First-principles data

Formula & Space group & Method & Remark & Magnetic moment [μB per atom] \\
\hline
hexagonal SrNiO3 & P63/mmc & r2SCAN+rVV10 & - & 0.00 \\
Br6 K4 Mg1 & R-3c & r2SCAN+rVV10 & - & 0.00 \\
TlBa6In2Ta3O18 & I4/m & DFT (r2SCAN) & - & 0.00 \\
In4 Sb3 Te1 & P3m1 & r2SCAN+rVV10 & - & 0.00 \\
Zr2Be17 & R-3m & r2SCAN+rVV10 & - & 0.00 \\
N4 Te1 W1 Zn4 & I-4 & DFT (r2SCAN) & - & 0.00 \\
B2 Co2 Cr1 W1 & Pmn21 & DFT (r2SCAN) & - & 0.00 \\
As1 Pd3 S5 & P212121 & DFT (r2SCAN) & - & 0.00 \\
In4 S8 Si1 & F-43m & DFT (r2SCAN) & - & 0.00 \\
ZrNiSn & Pnma & DFT (r2SCAN) & - & 0.17 \\
Ca2Y4Ir4Ge3Si3 & Cm & DFT (r2SCAN) & - & 0.00 \\
Pt2SnSb & Pmmn & DFT (r2SCAN) & - & 0.00 \\
Cd2 Li6 O6 Pb1 & R-3 & DFT (r2SCAN) & - & 0.00 \\
CoCu12 & Im-3 & DFT (PBEsol) & - & 0.00 \\
strontium metasilicate & Cmcm & r2SCAN+rVV10 & - & 0.00 \\
Li1 N5 Ta3 Ti1 & C2/m & DFT (r2SCAN) & the magnetic order is undecided & 0.01 \\
cubic hafnium molybdate & P213 & DFT (r2SCAN) & - & 0.00 \\
Ba3 In4 O9 & R32 & DFT (r2SCAN) & - & 0.00 \\
CdMnHf2O7 & Cmcm & DFT (r2SCAN) & - & 0.27 \\
elemental silver & C2/m & r2SCAN+rVV10 & - & 0.00 \\
Bi1 Ga1 In1 La1 O6 & Pc & hybrid DFT (HSE06) & - & 0.00 \\
Al4 Ca4 Ce4 Ge3 O24 Si1 & R3 & r2SCAN+U & the magnetic order is undecided & 0.10 \\
As1 Ga1 Ge2 & Pmn21 & DFT (r2SCAN) & - & 0.00 \\
potassium trimolybdate & C2/c & r2SCAN0 & - & 0.00 \\
La1 O6 Rb1 Th1 Ti1 & P4/nmm & DFT (r2SCAN) & - & 0.00 \\
Cd1 F6 H4 N2 Zn3 & Pmn21 & hybrid DFT (HSE06) & - & 0.00 \\
Ag1 Nb3 Se6 & Cmc21 & DFT (r2SCAN) & the magnetic order is undecided & 0.00 \\
Ag2 Hf1 Pd2 & Cmmm & DFT (PBEsol) & - & 0.00 \\
O13 Re2 W2 & C2 & r2SCAN+U+rVV10 & - & 0.00 \\
Ca2 Ge7 O16 & P-4b2 & DFT (r2SCAN) & - & 0.00 \\
KSrMnTaO6 & F-43m & r2SCAN+rVV10 & - & 0.00 \\
B1 Co1 W1 & Pnma & DFT (r2SCAN) & - & 0.00 \\